substitutional Y on the Nb site in amorphous Ni60Nb40, site-averaged by PBEsol on r2SCAN geometries (remark: not checked against measurements; a learned potential made the glass; only 1 site gave a value; sites were chosen for an easy hop of the host's atom) → binding energy to a neighboring Nb vacancy (positive = attractive) 0.21 eV, jump barrier into an adjacent niobium vacancy 0.17 eV
amorphous Al2O3 on bixbyite In2O3(001), O atom (bonded to 1 Hf at 2.07 Å and 3 In at 2.15 to 2.41 Å; bonded to the added Hf; 2.4 Å into the bixbyite In2O3 from the interface) at Hf on In's site with added H (charge +2; 3.6 Å into the bixbyite In2O3 from the interface) in a stack by PBEsol ΔSCF on HSE06 geometries (remark: atoms' shifts narrowly missed their lab check; one small model of the interface) → ΔBE (O 1s, same atom, with defect minus without) 0.79 eV, initial-state O 1s binding energy shift relative to the same atom in the defect-free structure 0.74 eV, contribution of final-state screening to the oxygen 1s XPS shift compared with the same atom without the defect 0.05 eV